Crystal & Method & Remark & Log10 of an upper bound on the high-pressure rate constant in s⁻¹ (200 °C) & Log10 of an upper bound on the high-pressure rate constant in s⁻¹ (300 °C) & Log10 of an upper bound on the high-pressure rate constant in s⁻¹ (400 °C) \\
\hline
gas-phase reaction SiH3(NiPr2) → SiH3 + NiPr2 & a collision-limit estimate on PBE0-D3(BJ) & not checked against measurements & -19.4 & -12.7 & -8.0 \\
gas-phase reaction ZrI(OMe)3 → Zr(OMe)3 + I & a collision-limit estimate on ωB97M-V//PBE0-D3(BJ) & not checked against measurements & -20.9 & -14.2 & -9.4 \\
the gas-phase reaction TiCl3(OtBu) → TiCl3 + OtBu & a collision-limit estimate on PBE0-D3(BJ) & not checked against measurements & -24.5 & -16.9 & -11.6 \\
gas-phase reaction BH2(nPr) → BH2 + nPr & a collision-limit estimate on ωB97M-V//PBE0-D3(BJ) & not checked against measurements & -29.4 & -21.0 & -15.1 \\